Calculated properties

- the gas-phase reaction Hf(NiPr2)4 → HfH(NiPr2)3 + iPrN=CMe2: r²SCAN-D4//PBE0-D3(BJ) (remark: not checked against measurements) enthalpy of reaction at 298 K 123.2 kJ mol⁻¹
- gas-phase reaction CH3N(CH3)CH2CHCH2 → CH3N(CH3)CHCHCH2 + H: r²SCAN-D4//PBE0-D3(BJ) (remark: not checked against measurements) enthalpy of reaction at 298 K 294.1 kJ mol⁻¹
- gas-phase reaction ZnHEt → ZnH2 + C2H4: CCSD(T)//PBE0-D3(BJ) (remark: not checked against measurements) enthalpy of reaction at 298 K 109.1 kJ mol⁻¹
- gas-phase reaction Si(OMe)4 + NH3 → Si(NH2)(OMe)3 + MeOH: CCSD(T)//PBE0-D3(BJ) (remark: not checked against measurements) enthalpy of reaction at 298 K 51.5 kJ mol⁻¹
- the gas-phase reaction Ni(CH2CHCH2)2 → Ni(CH2CHCH2) + CH2CHCH2: ωB97M-V//PBE0-D3(BJ) (remark: not checked against measurements; unsure, as CCSD(T) disagrees) enthalpy of reaction at 298 K 320.9 kJ mol⁻¹
- gas-phase reaction Ru(CH2CHCH2)2(cod) → Ru(CH2CHCH2)(cod) + CH2CHCH2, cod: 1,5-cyclooctadiene: r²SCAN-D4//PBE0-D3(BJ) (remark: not checked against measurements) enthalpy of reaction at 298 K 221.2 kJ mol⁻¹
- ligand redistribution TiI4(g) + Si2H6(g) → TiHI3(g) + SiH3SiH2I(g): ωB97M-V//ωB97X-D3(BJ) (remark: not checked against measurements) ΔH_rxn at 298 K 76.4 kJ mol⁻¹, ΔG_rxn (100 °C, 1 bar) 60.9 kJ mol⁻¹, ΔG_rxn (200 °C, 1 bar) 56.2 kJ mol⁻¹, ΔG_rxn (300 °C, 1 bar) 51.4 kJ mol⁻¹, ΔG_rxn (400 °C, 1 bar) 46.5 kJ mol⁻¹
- gas-phase reaction Al(CH2CHCH2)(CH3)2 → Al(CH2CHCH)(CH3) + CH4: r²SCAN+rVV10//PBE0-D3(BJ) (remark: not checked against measurements) enthalpy of reaction at 298 K 100.7 kJ mol⁻¹